Crystal, Case, Functional, Remark, Result
polar orthorhombic (Pca21) Hf0.5Zr0.5O2 with Ba on 3.12% of the cation sites and compensating vacancies on 1.56% of the O sites, "(111) film at 0% biaxial strain, one quasi-random Zr16Hf15BaO63 cell, uniform polarization reversal with oxygen crossing the cation planes, through Pbcm", DFT (r2SCAN), not checked against measurements, barrier height for polarization switching 154.3 meV per formula unit; total energy change on polarization reversal with the dopant configuration frozen 0.8 meV per formula unit; half the switched polarization along c 65.5 μC cm⁻²
the reaction WF6(g) + 3/2 (CH3)3CNH2(g) → W(s) + 9/8 CH3C(CH2)CH3(g) + 3/2 HCN(g) + 6 HF(g), -, ωB97M-V with measured sublimation enthalpies, this method missed its lab check, 298 K reaction enthalpy 5.79 eV
(101) surface of α-cristobalite SiO2 with 4.9 Q³ silanols/nm², "band of the Si-O stretch of O bonded to Hf and Si (mixed with the Hf-O stretch of O bonded to Hf and Si; one mode per cell) at the reacting site before the step O-HfCl3* + H → O-HfCl2* + HCl (earlier: HfCl4 binds at O-H and loses Cl as HCl), 1.6 nm² cell", rev-vdW-DF2, not checked against measurements, "infrared intensity I_⊥ (per cell, field perpendicular to the surface plane) 320 km/mol"
surface-fluorinated monoclinic HfO2(-111) (F areal density 18.3 nm⁻²), "recoil ejection of HfF from the surface, kick along the outward normal to the group HfF as a whole, which has 4 Hf-O and 4 Hf-F bonds to the surface and whose Hf lies 2.02 Å below the highest atom, 1.31 nm² cell at 0 K, one trajectory after a recoil of 12.42 eV, the departing fragment being the kicked atoms with any ligands that hung on them, less any that have broken away", r²SCAN molecular dynamics, "may be off, as the trajectory didn't conserve energy well", M_frag (atomic spheres) at 139.06 fs 0.00 μB; M_frag (atomic spheres) at 168.37 fs 0.00 μB; M_frag (atomic spheres) at 198.37 fs 0.00 μB; M_frag (atomic spheres) at 225.37 fs 0.00 μB; M_frag (atomic spheres) at 258.37 fs 0.00 μB; M_frag (atomic spheres) at 292.86 fs 0.00 μB